Calculated properties

Crystal  Symmetry  Case  Theory  Remark  Result
isolated Si⁰–Lu⁰ atom pair  -  lowest electronic state found, spin-unrestricted  scalar-relativistic r2SCAN  -  number of excess majority-spin electrons at a distance of 2 Å 1
clean Ru(0001) surface  -  reaction Ru(dmbd)(CO)3 → C9H9O3Ru* + H* (by C-H scission; Ru(dmbd)(CO)3 = tricarbonyl(2,3-dimethylbutadiene)ruthenium) at a full inhibitor layer of acetic acid (bound by AcOH → C2H3O2* + ½ H2; 7.6 per nm²), less one molecule per cell,, 1.57 nm² cell, gas at 10 Pa  transition-state theory on rev-vdW-DF2//r2SCAN+rVV10  not checked against measurements; a product has no bond to the surface, and might desorb; with estimated vibrations  base-10 logarithm of the reverse rate coefficient in s⁻¹ at 250 °C 2.1
SiH3(NEt2) adsorbed on fluorinated monoclinic HfO2(-111), with 18.3 F per nm²  -  coverage 0.76 per nm², intact  r2SCAN+rVV10  the surface is metastable, as it has a lower form; a bond of the surface opens  shortest H(adsorbate)-Hf(surface) bond length 2.11 Å; largest Si-H bond length change, adsorbed minus free molecule 0.067 Å; largest Si-N bond length change, adsorbed minus free molecule -0.031 Å
amorphous mixed oxide of indium, gallium and zinc in the atomic proportions 3:1:2  -  O atom (bonded to 1 In, 1 Ga and 2 Zn; 3.65 Å from the defect) at an O vacancy (charge +2; the missing O was bonded to 1 In, 2 Ga and 1 Zn; nearest metals Zn at 2.0 Å, In at 2.1 Å, Ga at 2.2 Å, Ga at 2.3 Å and In at 3.7 Å)  DFT-r2SCAN  such values missed their lab check; a learned potential made the glass; includes a lasting rearrangement of the glass  ¹⁷O QCC (C_Q) -3.23 MHz; asymmetry parameter η of the electric field gradient tensor 0.50
orthorhombic Nb1 P1 V1  Pnma  r2SCAN structure, axes b < a < c  DFT-r2SCAN  -  specific Sharvin conductance, (001) plane 0.576 ×10¹⁵ S/m²; specific Sharvin conductance, (100) plane 0.731 ×10¹⁵ S/m²; specific Sharvin conductance, (010) plane 0.619 ×10¹⁵ S/m²; specific Sharvin conductance, (110) plane 0.649 ×10¹⁵ S/m²; specific Sharvin conductance, (101) plane 0.672 ×10¹⁵ S/m²; specific Sharvin conductance, (011) plane 0.613 ×10¹⁵ S/m²
amorphous InGaZnO4  -  O atom (bonded to 2 In, 1 Ga and 1 Zn; 3.11 Å from the defect) at an O vacancy (charge 0; the missing O was bonded to 2 In and 2 Zn; nearest metals In at 1.7 Å, Zn at 1.8 Å, In at 2.4 Å, Ga at 3.0 Å and Zn at 3.5 Å)  HSE06 on r2SCAN geometries  such values missed their lab check; a learned potential made the glass; includes a lasting rearrangement of the glass  ¹⁷O QCC (C_Q) 3.38 MHz
an isolated pair of neutral Tl and Pb atoms  -  lowest electronic state found, relative to the separate atoms  scalar-relativistic MP2  not checked against measurements; lacks spin-orbit coupling, which matters here  pair potential V(r) at r = 1.2 Å 179.6 eV; pair potential V(r) at r = 1.3 Å 117.1 eV; pair potential V(r) at r = 1.4 Å 75.80 eV; pair potential V(r) at r = 1.5 Å 49.07 eV; pair potential V(r) at r = 1.6 Å 31.65 eV; pair potential V(r) at r = 1.8 Å 12.71 eV
gas-phase dissociative ionization e⁻ + InMe2(OH) → InMe(OH) + CH3⁺ + 2 e⁻  -  -  ωB97M-V//ωB97X-D3(BJ)  not checked against measurements  thermochemical reaction threshold ΔE(0 K) 12.40 eV
orthorhombic Ir1 Si1  Pnma  Ir_Si–V_Si defect complex  RPBE  the same calculation in r2SCAN missed its lab check on diffusion in compounds; the perfect crystal would probably distort at 0 K; the crystal distorts easily, so it may depend on the cell; may not be converged with the cell's size  effective energy of formation of the defect at 300 °C, stoichiometric crystal 2.97 eV
the reaction WOI* → WI* + O* on W(110)  -  -  RPBE//rev-vdW-DF2  this method puts whole depositions too far uphill; a pose with a barely broken bond is lower  surface reaction energy ΔE, each adsorbate in its own cell 0.10 eV
free-standing monolayer 1T-ZrS2  -  -  rev-vdW-DF2  such values missed their lab check  absolute valence band edge energy on the vacuum scale -6.59 eV
silicon (001) (clean, 2x1 reconstruction)  -  band of the symmetric Si-Cl stretch of Cl bonded to Si (mixed with the Si-Si stretch of SiH bonded to two Cl and Si; one mode per cell) at the reacting site after the step SiH2Cl2(g) → SiHCl2* + H* (at the two atoms of one dimer (bare Si and bare Si)), 2.4 nm² cell  rev-vdW-DF2  not checked against measurements; the product may have lower forms  integrated IR absorption intensity per cell, polarised along the surface normal 21 km/mol